Q: What does PBEsol give for Ca2AgCd in Fm-3m (on the lattice of Ca2AgIn)?
A: The resistivity at 300 K is 12.9 μΩ cm.

Task: estimate the PBEsol result for TaZrMo2P4 in Pmm2 (on the lattice of TaNbMo2P4).
Answer: resistivity at 300 K 28.2 μΩ cm